First-principles data

compound; space group; method; remark; result
V3Ni4Pt; I4/mmm, tetragonal; r2SCAN meta-GGA; -; "mean Bader basin volume (V) 9.8 Å³; mean Bader basin volume (Ni) 12.2 Å³; mean Bader basin volume (Pt) 17.6 Å³"
Hf2WSi2; P4/mbm, tetragonal; r2SCAN meta-GGA; -; "mean Bader charge (Hf) 1.49 e; mean Bader charge (W) -0.38 e; mean Bader charge (Si) -1.30 e"
Rb3Tl3MnCl8; R-3m; r2SCAN+U+rVV10; -; mean electron effective mass 1.40 m_e
K2TbIO6; Fm-3m, cubic; r2SCAN meta-GGA; -; volume 14.0 Å³/atom
MgZr2TaN4; P2/m, monoclinic; r2SCAN meta-GGA; -; "daylight through a 10 nm film 64 %; width of hyperbolic range 0.00 eV; mean interband ε2 from 800 to 2500 nm 15"
C2H6O2S; Cmcm, orthorhombic; r2SCAN + SOC; -; "valence spin splitting 0.00 meV; valence spin splitting coefficient α 0.00 eV Å; conduction spin splitting 0.00 meV; conduction spin splitting coefficient α 0.00 eV Å"
MgInSi; P21/m, monoclinic; r2SCAN meta-GGA; -; resistivity times mean free path along worst axis 62.0 ×10⁻¹⁶ Ω m²
SrMgRhSn2; P4/nmm, tetragonal; r2SCAN meta-GGA; -; "mean Bader charge (Sr) 1.40 e; mean Bader charge (Mg) 1.40 e; mean Bader charge (Rh) -1.07 e; mean Bader charge (Sn) -0.87 e"
LaNbSi; I4/mmm, tetragonal; r2SCAN meta-GGA; -; "nearest neighbours (Nb–Si) 2.74 Å; nearest neighbours (La–Si) 3.08 Å"
Sr2CoPdN; P4/mmm, tetragonal; r2SCAN meta-GGA; -; "interband ε2 (0.5 eV) 17; interband ε2 (0.75 eV) 23; interband ε2 (1 eV) 24; interband ε2 (1.25 eV) 13; interband ε2 (1.5 eV) 13; interband ε2 (2 eV) 16"
InGaCl3; P21/c, monoclinic; r2SCAN+rVV10; -; "electrons per atom (filled shells, Cl 3p) 5.4; band centre from the valence band top (filled shells, Cl 3p) -2.80 eV"
Mg2Ir2Ge; C2/c, monoclinic; r2SCAN meta-GGA; -; "colour CIELAB (L*) 73; colour CIELAB (a*) -1; colour CIELAB (b*) 2; colour CIELAB (C*) 2"
AgAu3Sn; Cmcm, orthorhombic; r2SCAN meta-GGA; -; "unscreened plasma energy of free electrons 6.00 eV; least unscreened plasma energy over polarisations 5.28 eV; plasmonic quality −ε1/ε2 at 633 nm 0.84; sunlight absorbed by an opaque piece 27 %; daylight through a 10 nm film 22 %; width of hyperbolic range 0.00 eV"
BaNi2SbAs; I4mm; r2SCAN meta-GGA; -; "field gradient Vzz (Ba) -3.44 ×10²¹ V/m²; field gradient's asymmetry (Ba) 0.00; quadrupole coupling size (Ba) 19.6 MHz; highest NQR line (Ba) 9.82 MHz; field gradient Vzz (Ni) 0.88 ×10²¹ V/m²; field gradient's asymmetry (Ni) 0.28"
Zr3FeGe2; Pnma, orthorhombic; r2SCAN meta-GGA; -; "states at the Fermi level per eV per atom of its element (Zr 4d) 0.55; states at the Fermi level per eV per atom of its element (Fe 3d) 0.62; states at the Fermi level per eV per atom of its element (Ge 4s) 0.005; states at the Fermi level per eV per atom of its element (Ge 4p) 0.12"
Tm2ReC2; Pnma, orthorhombic; r2SCAN meta-GGA; -; "reflectance (450 nm) 43 %; reflectance (550 nm) 42 %; reflectance (633 nm) 43 %; reflectance (650 nm) 43 %"
Y6PdBr10; P-1; r2SCAN+rVV10; -; "hole mass (at 8° from b) 0.64 m_e; hole mass (at 22° from the normal to the bc plane) 1.7 m_e; hole mass (at 8° from the normal to the ab plane) 4.4 m_e"
La2RuIr3As4; P-4m2, tetragonal; r2SCAN meta-GGA; -; "plasma frequency 3.21 eV; rms Fermi velocity 4.39 ×10⁵ m/s; resistivity times mean free path 21.9 ×10⁻¹⁶ Ω m²; lowest plasma frequency 2.18 eV; highest plasma frequency 3.62 eV; resistivity times mean free path along best axis 17.2 ×10⁻¹⁶ Ω m²"
HfPd5Pt6; P2/m, monoclinic; r2SCAN meta-GGA; -; bulk modulus 225 GPa
Rb2CaH2Cl2; I4/mmm; r2SCAN+rVV10; -; volume 24.9 Å³/atom
Y3Ni7Pd2; R-3m; r2SCAN meta-GGA; -; "plasma frequency 2.93 eV; rms Fermi velocity 2.47 ×10⁵ m/s; resistivity times mean free path 15.4 ×10⁻¹⁶ Ω m²; lowest plasma frequency 2.45 eV; highest plasma frequency 3.15 eV; resistivity times mean free path along best axis 13.5 ×10⁻¹⁶ Ω m²"
Y3Pd2Si4; C2/m, monoclinic; r2SCAN meta-GGA; metallic, and in good metals electrons carry most of the heat; "bulk over shear modulus 2.00; longitudinal sound speed 5.69 km/s; transverse sound speed 3.12 km/s; mean sound speed 3.47 km/s; Debye temperature 383 K; minimum lattice thermal conductivity 0.91 W/(m K)"
LaYRhIr; F-43m, cubic; r2SCAN meta-GGA; -; formation energy -0.74 eV/atom
YCo2Cu; R3m; r2SCAN meta-GGA; -; "electrons per atom (filled shells, Y 4d) 2.1; band centre from the Fermi level (filled shells, Y 4d) -2.23 eV; electrons per atom (filled shells, Co 3d) 7.8; band centre from the Fermi level (filled shells, Co 3d) -2.28 eV; electrons per atom (filled shells, Cu 3d) 9.7; band centre from the Fermi level (filled shells, Cu 3d) -3.26 eV"